Calculated properties

At the DFT-r2SCAN level, ZrCu2Zn3P4 (space group P2/m, monoclinic) shows a volumetric mass density of 5.34 g cm⁻³, an E_hull (compound itself excluded from the hull) of 51 meV per atom, a cohesive energy per atom of 3.62 eV per atom and a total density of states (TDOS) at EF of 0.07 per eV per atom. At the DFT-r2SCAN level, Mn2SbTe (space group I-42d, tetragonal) shows a computed VBM–CBM gap of 0.00 eV. At the DFT-r2SCAN level, Ca2Cu3GaSb (space group P63/mmc, hexagonal) shows a cell volume per atom of 21.0 Å³/atom. At the r²SCAN+rVV10 level, Tl2Cu2HfSe4 (space group C2/m) shows a formation energy of -0.76 eV per atom. According to DFT-r2SCAN, GeNb2O7 (space group C2) has a cell volume per atom of 12.6 Å³/atom. According to r²SCAN+U+rVV10, MnFe2O2F4 (space group Pnnm) has a largest altermagnetic band splitting of 0.02 eV, a mean altermagnetic spin-splitting energy ⟨ΔE⟩ of 0.002 eV and a stabilization energy of the best altermagnetic state over the best non-altermagnetic state of 15.6 meV per magnetic atom. Measurements on Mn2(SO4)3 (phase not stated) find a formation enthalpy of -666.9 kcal/mol (298 K). According to r²SCAN+rVV10, Mn2(SO4)3 (space group R3, rhombohedral) has a formation energy of -1.58 eV per atom. According to DFT-HSE06, OsRhSb5Se (space group P1, triclinic) has a computed minimum direct energy gap of 0.32 eV. At the DFT-r2SCAN level, Eu2Pd5AuH (space group Pmmm, orthorhombic) (species: H2) shows an exothermicity of the H2 uptake reaction of 0.49 eV per molecule and a first-step H2 uptake by mass of 0.07 %. At the DFT-PBE level, LiGaSn (space group F-43m, cubic) shows a cell volume per atom of 22.6 Å³/atom. According to r²SCAN+rVV10, Mo3O8Cl2 (space group P1, triclinic) has a bulk elastic modulus of 34 GPa. According to r²SCAN+rVV10, 2H-LiTaS2 (space group P63/mmc, hexagonal) has a formation energy of -1.47 eV per atom. According to DFT-r2SCAN, Cu2MgS2 (space group P-3m1) has a total magnetic moment per atom of 0.00 μB/atom. At the G0W0@r²SCAN level, ZrGeO4 (space group I41/a) shows a minimum direct gap from r²SCAN-based G₀W₀ of 6.48 eV and a difference between the direct and fundamental band gaps (G0W0 from r2SCAN) of 0.15 eV. According to DFT-PBE, Ba2CuAlS4 (space group Fddd, orthorhombic) has a formation energy of -1.46 eV per atom. At the PBEsol+DMFT at 600 K with a fixed double counting level, YCo2 (space group P6/mmm, hexagonal) (double counting: fixed, kelvin: 600) shows a magnetic-ion contribution to the states at the poorer edge of the DMFT gap (0 if there is no gap or a wide band sets it) of 0.0 %.